r2SCAN meta-GGA gives La2ThScNi3Cu in Pmm2 a crystal density of 7.70 g/cc, an E_hull (compound itself excluded from the hull) of 34 meV per atom, an E_coh of 4.76 eV/atom and a N(EF) of 0.70 per eV per atom.
r2SCAN meta-GGA gives K2Li4SrGe24P24 in P4/m a crystal density of 3.52 g/cc, an E_hull (compound itself excluded from the hull) of 29 meV per atom and an E_coh of 3.56 eV/atom.